DFT results

compound  system  functional  mean Z* of Er [e]  mean Z* of Hf [e]  mean Z* of O [e]
vacancy-compensated Er-doped HfO₂ (monoclinic, P21/c) with 6.25% Er on cation sites and 1.56% vacancies on O sites  epitaxially strained to the (001) plane of the polar phase at -2% biaxial strain, in its own lowest-energy orientation, single Hf₃₀Er₂O₆₃ SQS  r2SCAN+rVV10  3.86  5.11  -2.56